## Mo, dilute limit of Te doping
r²SCAN results
solution energy of Te on the Mo site: 1.39 eV
solution energy of Te on the Mo site at saturation: 1.92 eV
volume change per Te atom substituting for Mo: 3.6 Å3
binding energy E_bind of the Te–vacancy pair (Te on the Mo sublattice): 0.85 eV